crystal; symmetry; case; theory; remark; result
Sr3MnTiO7(101); I4mm; -; r2SCAN meta-GGA; -; surface formation energy 1.3 J/m²
CaPb7; Fm-3m; (110) surface; r2SCAN meta-GGA; -; surface formation energy 0.4 J/m²
(NH4)4(CO3)(HCO3)2·H2O; Fmm2; -; r²SCAN+rVV10; -; enthalpy of formation -0.9 eV/atom
InAlBi2; I-42d; -; r2SCAN meta-GGA; -; cell volume per atom 35 Å^3/atom
MnCr2O8; P-3; -; derived from the RPA on the spins' coupling (on r²SCAN+U's orbitals); too small to rank the orders; RPA stabilization energy of the lowest antiferro- or ferrimagnetic order over FM 0.3 meV per magnetic atom
Li6Cu9(PO4)8; P-1; -; r²SCAN+U; the magnetic order is undecided; magnetic moment 0.0 μB/atom
orthorhombic SiP; Cmc21; scheme: MBD, parts: layers; HSE06+TS (on r²SCAN+rVV10's structures); -; exfoliation energy per unit area (HSE06+TS-vdW) 21.6 meV Å⁻²
Fe23O25; P-1; -; r²SCAN+U; -; cell volume per atom 10 Å^3/atom